formula; symmetry; system; theory; remark; surface energy γ [J m-2]
MgPd2Ag6(001) surface; #12; film thickness 18.0 Å; BLYP; doubtful: it includes the strain energy of another functional's geometry; 0.63
Sc5Si2Te2(110) surface; #64; film thickness 12.9 Å; DFT (PBEsol); -; 1.42
Hf2PdGe2(100) surface; #127; film thickness 6.5 Å; DFT (PBEsol); -; 1.95
La2Pd4P3(100) surface; #119; film thickness 6.2 Å; r2SCAN+SOC; doubtful: it includes the strain energy of another functional's geometry; 1.40
Ta3AsP2(11-20) surface; #187; film thickness 6.6 Å; DFT (r2SCAN); -; 2.42
Sc3Te4(001) surface; #12; film thickness 18.8 Å; hybrid DFT (HSE06); doubtful: it includes the strain energy of another functional's geometry; 0.94
BaNiGa2(001) surface; #63; film thickness 3.5 Å; r2SCAN+rVV10; doubtful: it includes the strain energy of another functional's geometry; 1.15
Sr6ZnBi2; P-62m; (10-10) surface, 22.9 Å film; MACE-MPA-0 (machine-learned potential); -; 0.35
Np(001) surface; #62; film thickness 5.9 Å; DFT (r2SCAN); -; 2.42
YAuO2(10-10) surface; #194; film thickness 6.1 Å; DFT (LDA); doubtful: it includes the strain energy of another functional's geometry; 0.95
Ti4Co(100) surface; #87; film thickness 10.5 Å; DFT (PBEsol); -; 2.26
Ca2Mg3Au2Ga(010) surface; #8; film thickness 10.9 Å; hybrid DFT (HSE06); doubtful: it includes the strain energy of another functional's geometry; 0.90